fluorite-type nickel disilicide, Ir atom occupying a Ni lattice site by r2SCAN (remark: not checked against measurements) → defect relaxation volume 6.0 Å³, slope of the defect formation energy versus biaxial strain in the (001) plane (tensile positive) -37 meV/%, strain derivative of the defect formation energy under uniaxial tension along [100] -11 meV/%
α-quartz SiO2(0001) with 9.7 geminal silanols per nm², etch step (*O)2SiF2 + H2S(g) → (*O)SiF2(SH) + *OH (H2S breaking the Si-O back bond), 1.44 nm² cell by r2SCAN+rVV10 → Si-S distance at the transition state (a bond that the reaction forms) 2.27 Å, O-H distance at the transition state (a bond that the reaction forms) 1.36 Å, scissile S–H bond length in the transition structure 1.54 Å, scissile Si–O bond length in the transition structure 1.85 Å, lower bound on the wavenumber of the unstable (imaginary) mode at the TS 985 cm-1
CN adsorbate on Al3Ti(110), Al-terminated by rev-vdW-DF2 → shortest C-Al distance (adsorbate C, surface Al) 2.04 Å, shortest C-Ti distance (adsorbate C, surface Ti) 2.10 Å, shortest N-Al distance (adsorbate N, surface Al) 1.95 Å, shortest N-Ti distance (adsorbate N, surface Ti) 2.20 Å, length of the C–N bond in the adsorbed state 1.40 Å
gas-phase dissociation AlMe2(hfac) → AlMe(hfac) + CH3, hfac: hexafluoroacetylacetonato by ωB97M-V//ωB97X-D3(BJ) (remark: not checked against measurements) → 0 K bond dissociation energy 2.61 eV
amorphous InGaZnO4 cooled from the melt at 270 K/ps, O atom (bonded to 2 In and 1 Ga; 3.12 Å from the defect) at an O vacancy (charge 0; the missing O was bonded to 2 In, 1 Ga and 1 Zn; nearest metals Zn at 1.8 Å, In at 1.9 Å, In at 2.7 Å, Ga at 3.3 Å and Ga at 3.5 Å) by r2SCAN (remark: not checked against measurements; a learned potential made the glass; includes a lasting rearrangement of the glass; with the core hole its sign may differ) → O 1s binding energy shift without final-state effects, relative to the O average in the defect-free film 0.48 eV, change in the atom's initial-state O 1s binding energy on introducing the defect 0.02 eV
amorphous HfO2 on amorphous Al2O3, Hf atom (bonded to 4 O at 1.94 to 2.11 Å; 2.0 Å from the defect's centre; 0.7 Å into the amorphous HfO2 from the interface) at an O vacancy (charge 0; 1.0 Å into the amorphous Al2O3 from the interface) in a stack by PBEsol ΔSCF on HSE06 geometries (remark: atoms' shifts narrowly missed their lab check; one small model of the interface; the frozen core made Hf's shifts 21% too large in test molecules) → ΔEB(Hf 4f) referenced to the average line position inside the a-HfO2 layer without the defect -0.42 eV, initial-state (IS) core-level shift ΔEIS of Hf 4f, with the mean binding energy inside the defect-free amorphous HfO2 taken as zero -0.32 eV, Hf 4f final-state shift, referenced to the mean peak position in the interior of the pristine amorphous HfO2 -0.10 eV
gaseous SiHClI, name: chloroiodosilyl radical by r2SCAN-D4//ωB97X-D3(BJ) (remark: not checked against measurements) → vertical ionization potential 8.54 eV, vertical electron affinity 1.49 eV, EA (adiabatic) 2.39 eV, anion vertical detachment energy 2.96 eV
Ca-Ti co-doped wurtzite AlN with 25% Ca and 25% Ti on the cation sites, σ = 0, monodomain, single SQS configuration, Al24Ca12Ti12N48 by HSE06 (remark: not checked against measurements) → stress-form piezoelectric constant (e33) 1.73 C/m2, stress-form piezoelectric constant (e31) -0.51 C/m2, stress-form piezoelectric constant (e15) -0.26 C/m2, piezoelectric stress constant e31,f of a clamped thin film -1.51 C/m2
single H trapped at an O vacancy in amorphous In–Zn–O with an In:Zn cation ratio of 5:1, q = +1, H bound to 3 In at 1.86/2.06/2.33 Å, closest H···O contact 2.53 Å by r2SCAN (remark: a learned potential made the glass; this method's wavenumbers just missed their lab check) → frequency of the highest harmonic H mode 1442 cm-1, QTAIM charge of H -0.46 e
the gas-phase abstraction TiI4 + CH3 → TiI3 + CH3I by ωB97M-V//ωB97X-D3(BJ) (remark: this method missed its lab check on activation energies) → enthalpy barrier at 298 K with respect to the free reactants on the doublet potential energy surface 21.8 kJ mol⁻¹
Pt(111) without adsorbates, one impact of a neutral 14.3 eV Xe atom, approach at 45° from perpendicular, extrapolated incoming path passing two first-layer Pt atoms at 1.61 and 0.84 Å, target temperature 0 K, depth increasing inward from the highest host atom by r2SCAN molecular dynamics (remark: one trajectory, not a mean) → depth of the incident particle at 77.3 fs -1.98 Å, depth of the incident particle at 91.3 fs -1.84 Å, depth of the incident particle at 144.9 fs -2.24 Å, depth of the incident particle at 196.9 fs -3.19 Å, depth of the incident particle at 231.3 fs -3.85 Å, depth of the incident particle at 283 fs -4.81 Å
dissociation of N(CH3)2* into CH3NCH2* and H* on the Si-terminated HfSi(210) surface (lattice parameters b < c < a) by harmonic transition-state theory on optB88-vdW//rev-vdW-DF2 (remark: the same calculation in rev-vdW-DF2 missed its lab check on barriers) → log10 of the forward rate coefficient in s⁻¹ at 200 °C 3.4, log10 of the forward rate coefficient in s⁻¹ at 300 °C 4.9, log10 of the forward rate coefficient in s⁻¹ at 400 °C 6.0, common logarithm of the rate constant of the back reaction in s⁻¹ per site, at 300 °C and unit coverages 8.2